1. Y6ScGaN8 (C2/m, no. 12): GLLB-SC computed electronic band gap 1.85 eV
2. IrNi3Ge2Si2 (Pm, no. 6): revPBE computed electronic band gap 0.00 eV
3. BaMgC2O6 (R-3m, no. 166): PBE+D3 computed electronic band gap 4.11 eV
4. CdZnO2 (R3m): r²SCAN+rVV10 computed electronic band gap 0.30 eV